{"formula": "BiOSbSr4", "sg": "I4mm, No. 107", "xc": "MACE-MPA-0 (machine-learned potential)", "VRH shear modulus G [GPa]": 24.57, "isotropic Young's modulus in the Voigt–Reuss–Hill (VRH) scheme [GPa]": 61.06, "elastic constant C11 [GPa]": 78.18, "elastic constant C12 [GPa]": 19.47, "elastic constant C13 [GPa]": 23.88, "elastic constant C33 [GPa]": 65.54}